Simulation summary

We ran rev-vdW-DF2 on the reaction CH2CC* → CHCC* + H* on Si-terminated tetragonal MoSi2(112) and found that its C-H distance in the transition state (breaking bond) is 1.47 Å, its magnitude of the transition state's imaginary frequency (rigid slab) is 1158 cm-1, its net Bader charge on the adsorbate in the transition state is -2.37 e and its zero-point correction to the forward barrier is -0.17 eV.